At the PBE0-D3(BJ) level, the gas-phase reaction Co(iPr-fmd)3 → Co(iPr-fmd)2 + iPr-fmd (iPr-fmd: N,N'-diisopropylformamidinato) shows a r_min(Co–N), leaving ligand, reactant of 1.955 Å, a r_max(Co–N), leaving ligand, reactant of 1.970 Å, a total Mayer-Wiberg bond order to the leaving ligand of 0.83, a QTAIM charge of the leaving ligand in the reactant of -0.46 e and a bond snapping energy (electronic, unrelaxed fragments) of 297 kJ mol⁻¹.